{"formula": "Mn₄Ni₃Pd", "sg": "#229", "case": "+1% biaxial strain in the (111) plane", "xc": "LDA", "density of states N(E) averaged over approximately EF ± 0.4 eV [states/eV per atom]": 0.879, "maximum local spin moment [μ_B]": 3.095, "energy relative to the unstrained structure [meV atom⁻¹]": 2.617, "half-trace of the in-plane stress tensor (compression negative) [GPa]": 3.940}
{"formula": "TiNbCN", "sg": "#8", "case": "-1.5% biaxial strain in the (001) plane", "xc": "GGA-PBE", "density of states N(E) averaged over approximately EF ± 0.4 eV [states/eV per atom]": 0.334}